{"compound": "La2O2Te", "space_group": "#139", "method": "Boltzmann equation in r2SCAN", "share of the lattice thermal conductivity that is tunnelling between modes at 300 K by the Boltzmann equation in r2SCAN [%]": 1.47, "ratio of the best direction's lattice thermal conductivity to the worst's at 300 K by the Boltzmann equation in r2SCAN": 2.45, "lattice thermal conductivity in r2SCAN at 300 K in the worst direction [W/(m K)]": 3.93, "mean width of the phonons, as a share of their frequency, at 300 K by the Boltzmann equation in r2SCAN [%]": 1.64, "mean lattice thermal conductivity at 300 K by the Boltzmann equation in r2SCAN [W/(m K)]": 7.73}
{"compound": "GeInSe3", "space_group": "#148", "system": "temperature: 300", "method": "Boltzmann equation in r2SCAN+rVV10", "mean lattice thermal conductivity at 300 K by the Boltzmann equation in r2SCAN [W/(m K)]": 3.53, "lattice thermal conductivity in its worst direction at 300 K by the Boltzmann equation in r2SCAN [W/(m K)]": 1.20, "ratio of the best direction's lattice thermal conductivity to the worst's at 300 K by the Boltzmann equation in r2SCAN": 3.92, "mean width of the phonons, as a share of their frequency, at 300 K by the Boltzmann equation in r2SCAN [%]": 1.84, "share of the lattice thermal conductivity that is tunnelling between modes at 300 K by the Boltzmann equation in r2SCAN [%]": 3.29}
{"compound": "Cu2GeS4Sr", "space_group": "#121", "method": "perturbation theory (r2SCAN)", "electronic permittivity, as AMSET was given it": 7.0}
{"compound": "Sr2CaTeO6", "space_group": "P21/c", "method": "r2SCANh", "electronic permittivity": 3.32, "lowest optical vibration at Γ [cm⁻¹]": 92, "highest vibration at Γ, with the longitudinal shift [cm⁻¹]": 752}
{"compound": "Ge2HfO6", "space_group": "#136", "system": "temperature: 300", "method": "Boltzmann equation in PET-MAD, on a structure that the potential relaxed and DFT didn't", "mean lattice thermal conductivity at 300 K by the Boltzmann equation in a learned potential [W/(m K)]": 13.08, "lattice thermal conductivity in its best direction at 300 K by the Boltzmann equation in a learned potential [W/(m K)]": 15.07, "lattice thermal conductivity in its worst direction at 300 K by the Boltzmann equation in a learned potential [W/(m K)]": 12.09, "ratio of the best direction's lattice thermal conductivity to the worst's at 300 K by the Boltzmann equation in a learned potential": 1.25, "mean lattice thermal conductivity with one isotope of each element at 300 K by the Boltzmann equation in a learned potential [W/(m K)]": 13.26, "mean width of the phonons, as a share of their frequency, at 300 K by the Boltzmann equation in a learned potential [%]": 1.48}
{"compound": "GaNTi2", "space_group": "#194", "system": "(10-10) facet", "method": "r2SCAN", "work function [eV]": 3.9}
{"compound": "Al6Pd5", "space_group": "#164", "method": "r2SCAN", "density [g/cm³]": 6.97, "energy above competing phases [meV/atom]": 34, "cohesive energy [eV/atom]": 4.66, "states at Fermi level [per eV per atom]": 0.29}
{"compound": "K2O3S", "space_group": "#164", "method": "r2SCAN+rVV10", "bulk modulus [GPa]": 37}